Formula & Symmetry & Method & R(450 nm) [%] & R(550 nm) [%] & R(633 nm) [%] & R(650 nm) [%] \\
\hline
tetragonal ordered Rh$_{2}$ZnSn$_{0.5}$Ge$_{0.5}$ & P4/mmm & r2SCAN meta-GGA & 48 & 46 & 49 & 50 \\
tetragonal CoRhGa$_{2}$ & P4/mmm & r2SCAN meta-GGA & 46 & 47 & 48 & 49 \\